Simulation summary

r²SCAN run on Li2AgF4 [Aea2] finished: crystallographic density Dx = 3.69 g/cc, E_compound − E_competing phases = 64 meV atom⁻¹, cohesion energy = 3.68 eV per atom
r2SCAN+U run on LiMnFeO₃ [C222₁] finished: crystallographic density Dx = 3.90 g/cc, E_compound − E_competing phases = 20 meV atom⁻¹
r2SCAN+U run on La₃FeO₅ [P6₃mc] finished: crystallographic density Dx = 5.80 g/cc, E_compound − E_competing phases = 128 meV atom⁻¹
r²SCAN run on NpNi4Hg [F-43m] finished: crystallographic density Dx = 13.02 g/cc, E_compound − E_competing phases = -12 meV atom⁻¹, cohesion energy = 4.12 eV per atom, density of states at the Fermi level = 0.46 per eV per atom